Computed values

MoTaS₄ (#8), two-dimensional crystal, 2-layer-thick film by optB88-vdW -> cleavage energy 0.49 J/m2
InSb₃Te₆ (#6), two-dimensional crystal, 2-layer-thick film by PET-OMAD-S+D3(BJ) (machine-learned potential) -> cleavage energy 0.79 J/m2
skippenite (Bi2Se2Te) (R-3m), sheet, 3 layers by PBE+D3(BJ) -> cleavage energy 0.43 J/m2
MgBrI (P3m1), sheet, 1 layer by PBE+D3(BJ) -> cleavage energy 0.21 J/m2
3R-tantalum(IV) sulfide (#160), two-dimensional crystal, 4-layer-thick film by DFT-LDA -> cleavage energy 0.25 J/m2
Nb2W3S5Se5 (Cm), sheet, 2 layers by PBE+D3(BJ) -> cleavage energy 0.58 J/m2
GeSb2Te4 (R3m), sheet, 1 layer by rev-vdW-DF2 -> cleavage energy 0.39 J/m2
Janus SnSSe, two-dimensional crystal, 2-layer-thick film by DFT-LDA -> cleavage energy 0.28 J/m2
SnHfS₂Se₂ (#10), two-dimensional crystal, 1L nanosheet by PBE+D3(BJ) -> cleavage energy 0.36 J/m2
antimony(III) sulfide (#12), two-dimensional crystal, 2-layer-thick film by PET-OMat-S+D3(BJ) (machine-learned potential) -> cleavage energy 0.30 J/m2
graphite (carbon) (#194), two-dimensional crystal, 3-layer-thick film by r2SCAN+rVV10 -> cleavage energy 0.47 J/m2
CrVCl₆ (#146), two-dimensional crystal, 1L nanosheet by rev-vdW-DF2 -> cleavage energy 0.22 J/m2
ordered GaSe₀.₅S₀.₅ (#156), two-dimensional crystal, 2-layer-thick film by PBE+D3(BJ) -> cleavage energy 0.30 J/m2
MoSTe (#160), two-dimensional crystal, 4-layer-thick film by PET-MAD-S 1.6+D3(BJ) (machine-learned potential) -> cleavage energy 0.59 J/m2
platinum(IV) sulfide (#164), two-dimensional crystal, 3-layer-thick film by PET-OMAD-S+D3(BJ) (machine-learned potential) -> cleavage energy 0.99 J/m2
ordered GaSe₀.₇₅S₀.₂₅ (#8), two-dimensional crystal, 1L nanosheet by PET-OMat-S+D3(BJ) (machine-learned potential) -> cleavage energy 0.30 J/m2
r-boron nitride, two-dimensional crystal, 2-layer-thick film by vdW-DF2 -> cleavage energy 0.43 J/m2
InGaSe2 (P-3m1), sheet, 2 layers by PET-OMat-S+D3(BJ) (machine-learned potential) -> cleavage energy 0.29 J/m2
cadmium(II) chloride (#115), two-dimensional crystal, 2-layer-thick film by DFT-LDA -> cleavage energy 0.27 J/m2
As4S3Se3 (Cm), sheet, 1 layer by PBE+D3(BJ) -> cleavage energy 0.47 J/m2
thallous oxide (#166), two-dimensional crystal, 4-layer-thick film by SevenNet-l3i5+D3(BJ) (machine-learned potential) -> cleavage energy 0.41 J/m2
antimony(III) selenide (#62), two-dimensional crystal, 1L nanosheet by PBE+D3(BJ) -> cleavage energy 0.55 J/m2
Sb4Se3Te3 (Pm), sheet, 2 layers by MACE-MPA-0+D3(BJ) (machine-learned potential) -> cleavage energy 0.47 J/m2
ordered Al₀.₂₅In₀.₇₅Se (#1), two-dimensional crystal, 4-layer-thick film by PET-MAD-S 1.6+D3(BJ) (machine-learned potential) -> cleavage energy 0.39 J/m2
gallium(II) selenide (#187), two-dimensional crystal, 2-layer-thick film by PBE+D3(BJ) -> cleavage energy 0.30 J/m2
TaHfSe₂Te₂ (#6), two-dimensional crystal, 2-layer-thick film by PBE+D3(BJ) -> cleavage energy 0.58 J/m2
ordered Sn₀.₅Ge₀.₅Se (#26), two-dimensional crystal, 1L nanosheet by DFT-LDA -> cleavage energy 0.47 J/m2
SnZrS₄ (#10), two-dimensional crystal, 2-layer-thick film by MACE-MPA-0+D3(BJ) (machine-learned potential) -> cleavage energy 0.44 J/m2
HfSSe (#12), two-dimensional crystal, 2-layer-thick film by PBE+D3(BJ) -> cleavage energy 0.42 J/m2
ordered Sn₀.₅Ge₀.₅Se₀.₅Te₀.₅ (#6), two-dimensional crystal, 3-layer-thick film by r2SCAN+rVV10 -> cleavage energy 0.46 J/m2
Al₂Bi₂Cu₂S₃Cl₈ (#176), two-dimensional crystal, 1L nanosheet by PBE+D3(BJ) -> cleavage energy 0.24 J/m2
SnTiS₂Se₂ (#6), two-dimensional crystal, 2-layer-thick film by DFT-LDA (remark: doubtful: it includes the strain energy of another functional's geometry) -> cleavage energy 0.27 J/m2